Simulation summary

According to DFT-r2SCAN, a Ga atom (bonded to 4 O; 3.18 Å from the defect) at an O vacancy holding one H (charge -1; as H on metal; the missing O was bonded to 1 Ga and 3 Zn; nearest metals Zn at 1.7 Å, Zn at 1.9 Å, Ga at 2.2 Å, Zn at 2.6 Å and Ga at 3.2 Å) in amorphous oxide of Ga and Zn in the atomic ratio 1:1 (remark: not checked against measurements; a learned potential made the glass; metals trap two of the electrons; without the cell's charged background, about 0.2 eV higher per unit of positive charge; with the core hole its sign may differ) has a Ga 1s BE shift (initial state only) vs. mean Ga BE of the defect-free film of -0.56 eV and an initial-state Ga 1s core-level shift (CLS) from the same atom's binding energy in the pristine structure of -0.27 eV.
According to DFT-r2SCAN, a Ga atom (bonded to 4 O; 3.81 Å from the defect) at an O vacancy (charge 0; the missing O was bonded to 3 Ga; nearest metals Ga at 1.5 Å, Ga at 1.8 Å, Ga at 2.4 Å, Zn at 3.2 Å and Ga at 3.5 Å) in amorphous oxide of Ga and Zn in the atomic ratio 5:1 (remark: not checked against measurements; a learned potential made the glass; with the core hole its sign may differ) has a Ga 1s BE shift (initial state only) vs. mean Ga BE of the defect-free film of -0.15 eV and an initial-state Ga 1s core-level shift (CLS) from the same atom's binding energy in the pristine structure of -0.18 eV.
According to DFT-r2SCAN, a Ga atom (bonded to 4 O; 3.20 Å from the defect) at interstitial H (charge -1; as a hydroxyl; nearest metals Ga at 2.6 Å, Ga at 2.6 Å, Ga at 2.7 Å, Ga at 2.8 Å and Ga at 3.0 Å) in amorphous oxide of In and Ga in the atomic ratio 1:5 (remark: not checked against measurements; a learned potential made the glass; metals trap two of the electrons, and in HSE06 such forms are almost never as stable as charge +1; includes a lasting rearrangement of the glass; without the cell's charged background, about 0.2 eV higher per unit of positive charge; with the core hole its sign may differ) has a Ga 1s BE shift (initial state only) vs. mean Ga BE of the defect-free film of -0.09 eV and an initial-state Ga 1s core-level shift (CLS) from the same atom's binding energy in the pristine structure of 0.15 eV.
At the DFT-r2SCAN level, a Ga atom (bonded to 4 O; 3.83 Å from the defect) at an O vacancy (charge 0; the missing O was bonded to 1 In and 2 Ga; nearest metals In at 1.6 Å, Ga at 1.7 Å, Ga at 2.4 Å, Ga at 3.2 Å and Ga at 3.7 Å) in amorphous oxide of In and Ga in the atomic ratio 1:2 (remark: not checked against measurements; a learned potential made the glass; with the core hole its sign may differ) shows a Ga 1s BE shift (initial state only) vs. mean Ga BE of the defect-free film of 0.33 eV and an initial-state Ga 1s core-level shift (CLS) from the same atom's binding energy in the pristine structure of -0.03 eV.
At the DFT-r2SCAN level, a Ga atom (bonded to 5 O; 3.91 Å from the defect) at an O vacancy holding one H (charge +1; as H on metal; the missing O was bonded to 2 In and 2 Ga; nearest metals Ga at 2.0 Å, In at 2.0 Å, In at 2.2 Å, Ga at 2.5 Å and Ga at 3.7 Å) in amorphous oxide of In and Ga in the atomic ratio 2:1 (remark: not checked against measurements; a learned potential made the glass; without the cell's charged background, about 0.2 eV higher per unit of positive charge; with the core hole its sign may differ) shows a Ga 1s BE shift (initial state only) vs. mean Ga BE of the defect-free film of -0.07 eV and an initial-state Ga 1s core-level shift (CLS) from the same atom's binding energy in the pristine structure of 0.05 eV.
According to DFT-r2SCAN, a Ga atom (with a share of the trapped electrons; neighbours O at 1.82, 1.88 and 1.93 Å; nearest metal Ga at 2.43 Å; 1.99 Å from the defect) at an O vacancy holding one H (charge -1; as H on metal; the missing O was bonded to 3 Ga; nearest metals Ga at 1.9 Å, Ga at 1.9 Å, Ga at 2.0 Å, Ga at 2.6 Å and Ga at 3.2 Å) in Ga2O3 in the amorphous phase (remark: not checked against measurements; a learned potential made the glass; metals trap two of the electrons; without the cell's charged background, about 0.2 eV higher per unit of positive charge; with the core hole its sign may differ) has a Ga 1s BE shift (initial state only) vs. mean Ga BE of the defect-free film of -0.39 eV and an initial-state Ga 1s core-level shift (CLS) from the same atom's binding energy in the pristine structure of -0.55 eV.
According to DFT-r2SCAN, a Ga atom (bonded to 5 O; 3.73 Å from the defect) at interstitial H (charge -1; as H on metal; nearest metals Ga at 1.6 Å, Ga at 2.5 Å, Zn at 2.6 Å, Ga at 2.9 Å and Ga at 3.1 Å) in amorphous Ga-Zn oxide (Ga:Zn = 2:1) (remark: not checked against measurements; a learned potential made the glass; usually not the lowest form at this charge; without the cell's charged background, about 0.2 eV higher per unit of positive charge; with the core hole its sign may differ) has a Ga 1s BE shift (initial state only) vs. mean Ga BE of the defect-free film of -0.12 eV and an initial-state Ga 1s core-level shift (CLS) from the same atom's binding energy in the pristine structure of -0.26 eV.